Computed values

crystal & functional & result \\
\hline
In substituting for Si in the film (site 22, 8 Ti and 2 Si neighbors) of the amorphous Ti0.50Si0.50/Si contact (wide sample 4) & HSE06 + SOC & segregation energy with respect to a bulk site -0.65 eV; change in electron Schottky barrier height -0.009 eV \\
Ga for Si in the film (site 1, with 4 Ti and 3 Si as neighbours) at a contact of amorphous Ti0.50Si0.50 on Si, sample 3 & r2SCAN (VASP, relaxed) & segregation energy with respect to a bulk site -0.86 eV; change in electron Schottky barrier height 0.02 eV; ΔV (doped − undoped) 2.01 Å^3 \\
S for Si in plane 1 (site 3, with 6 Ti and 2 Si as neighbours) at a contact of amorphous Ti0.50Si0.50 on Si, sample 11 & HSE06 (our DFT code, unrelaxed, k points: 2) & segregation energy with respect to a bulk site -1.87 eV; change in electron Schottky barrier height -0.046 eV \\
Sb dopant occupying the Ge position at site 1, next to 1 Ti and 4 Ge, within amorphous Ti0.33(Si,Ge)0.67 in contact with Si0.5Ge0.5 (sample 2) & r2SCAN (VASP, unrelaxed) & segregation energy with respect to a bulk site -1.25 eV; change in electron Schottky barrier height -0.208 eV \\
As for Si in the film (site 8, with 4 Ti and 5 Si as neighbours) at a contact of amorphous Ti0.50Si0.50 on Si, wide sample 4 & HSE06 + SOC & segregation energy with respect to a bulk site -0.93 eV; change in electron Schottky barrier height 0.022 eV \\
In_Ge in layer 1 of the a-Ti0.50(Si,Ge)0.50/Si0.5Ge0.5 interface (wide sample 4, site 4, neighbors: 3 Ti + 3 Si) & HSE06 + SOC & segregation energy with respect to a bulk site -1.10 eV; change in electron Schottky barrier height 0.015 eV \\
Si/amorphous Hf0.50Si0.50 interface (sample 3) with B in place of Si at site 2 of layer 1 (neighboring atoms: 3 Hf and 3 Si) & HSE06 (our DFT code, unrelaxed, spin orbit: False) & segregation energy with respect to a bulk site -1.61 eV; change in electron Schottky barrier height 0.141 eV \\
Sn dopant occupying Si site 2 in layer 3 of an amorphous Ti0.33(Si,Ge)0.67 contact to Si0.5Ge0.5 (1 Ge and 3 Si nearest neighbors, sample 4) & HSE06 + SOC & segregation energy with respect to a bulk site -0.09 eV; change in electron Schottky barrier height 0.037 eV \\
As_Si at the a-Ti0.33(Si,Ge)0.67/Si0.5Ge0.5 contact (sample 4, plane 2, site 3, neighbors: 1 Ti, 3 Ge, 1 Si) & HSE06 (VASP, unrelaxed, k points: 2) & segregation energy with respect to a bulk site -0.41 eV; change in electron Schottky barrier height -0.370 eV \\
tin in place of germanium at site 1, coordinated to 4 Ni and 2 Si, inside the amorphous Ni0.50(Si,Ge)0.50 layer contacting the Si0.5Ge0.5 substrate (sample 2) & HSE06 + SOC & segregation energy with respect to a bulk site -0.06 eV; change in electron Schottky barrier height 0.032 eV \\
silicon contacted by amorphous Pt0.50Si0.50 (sample 1) with P in place of Si at site 1 of plane 1 (4 neighboring Si atoms) & HSE06 (VASP, unrelaxed) & segregation energy with respect to a bulk site -0.73 eV; change in electron Schottky barrier height -0.412 eV \\
P dopant occupying Si site 1 in layer 4 of an amorphous Ti0.50(Si,Ge)0.50 contact to Si0.5Ge0.5 (3 Ge and 1 Si nearest neighbors, sample 7) & HSE06 + SOC & segregation energy with respect to a bulk site -0.58 eV; change in electron Schottky barrier height -1.21 eV \\
aluminum in place of germanium at site 6, coordinated to 7 Ti and 2 Si, inside the amorphous Ti0.62(Si,Ge)0.38 layer contacting the Si0.5Ge0.5 substrate (sample 4) & HSE06 (VASP, unrelaxed) & segregation energy with respect to a bulk site -0.21 eV; change in electron Schottky barrier height 0.02 eV \\
silicon contacted by amorphous Co0.50Si0.50 (sample 3) with Ga in place of Si at site 4 of plane 3 (4 neighboring Si atoms) & r2SCAN (our DFT code, on VASP's structure) & segregation energy with respect to a bulk site -0.38 eV; change in electron Schottky barrier height 0.500 eV \\
B for Si in the film (site 4, with 3 Ti, 1 Ge and 2 Si as neighbours) at a contact of amorphous Ti0.50(Si,Ge)0.50 on Si0.5Ge0.5, wide sample 9 & r2SCAN (VASP, relaxed, k points: 3) & segregation energy with respect to a bulk site -0.23 eV; change in electron Schottky barrier height 0.044 eV; ΔV (doped − undoped) -7.09 Å^3 \\
substitutional S on the Si site (site 1, 3 Ge and 1 Si neighbors) in the film of an amorphous Ti0.50(Si,Ge)0.50 contact on Si0.5Ge0.5 (wide sample 6) & r2SCAN (VASP, unrelaxed) & segregation energy with respect to a bulk site -1.70 eV; change in electron Schottky barrier height -0.298 eV \\